amorphous InGaZnO4 (a-InGaZnO4), In atom (neighbours O at 2.09, 2.12, 2.21, 2.22, 2.24 and 2.25 Å; nearest metal Zn at 2.97 Å; 6.19 Å from the defect) at an O vacancy (charge +1; the missing O was bonded to 2 Ga and 1 Zn; nearest metals Ga at 2.3 Å, Zn at 2.7 Å, Ga at 3.2 Å, Ga at 3.3 Å and Zn at 3.5 Å) by DFT (r2SCAN) (remark: a learned potential made the glass; this form is never the stable one in HSE06) → s-orbital spin population in the atom's PAW sphere 0.001 electrons, p-electron spin moment of the atom within its PAW sphere 0.000 electrons, d component of the site-projected spin magnetisation (PAW sphere) 0.000 electrons